DFT results

[SOGGA] Ca2CoWO6 [P21/c], spins ferromagnetic: net magnetization = 0.3 μ_B/atom
[PBEsol] Cr5Ir [P4/mmm]: net magnetization = 0.1 μ_B/atom
[PBEsol] CoFeBi2O8 [Cmmm]: net magnetization = 0.4 μ_B/atom
[vdW-DF-cx] C14H10Br4FeS9 [P-1], at 4 GPa: net magnetization = 0.1 μ_B/atom
[PBEsol] Fe3Pt2Pd [P4/mmm], spins 120° spiral: net magnetization = 0.0 μ_B/atom
[PBEsol+SOC] HfZrCo2Pt2Zn2 [P-4m2]: net magnetization = 0.2 μ_B/atom
[r2SCAN] FeTlO3 [R-3], +1.5% shear strain between [1-100] and [11-20]: net magnetization = 0.0 μ_B/atom
[HSE06] Pb2CoO2Cl2 [I4/mmm]: net magnetization = 0.4 μ_B/atom
[PBEsol] Fe2PtCoNi4 [P4/mmm]: net magnetization = 1.3 μ_B/atom
[PBEsol] NiRu3Co2 [Amm2], +4.5% biaxial strain in the (100) plane: net magnetization = 0.4 μ_B/atom
[LDA] Ni2AuSn [F-43m], on the lattice of Ni2CuSn: net magnetization = 0.0 μ_B/atom
[AM05] Pd3Ni5 [P4/mmm]: net magnetization = 0.5 μ_B/atom
[r2SCAN] Fe2ZrGe2 [I4/mmm]: net magnetization = 1.0 μ_B/atom
[r2SCAN] MnAu5 [Cmmm]: net magnetization = 0.8 μ_B/atom
[mBEEF] FeMnS3 [P21/m]: net magnetization = 0.8 μ_B/atom
[HSE12] Sc4RhCo2Hg [R-3m], -2.4% biaxial strain in the (0001) plane: net magnetization = 0.3 μ_B/atom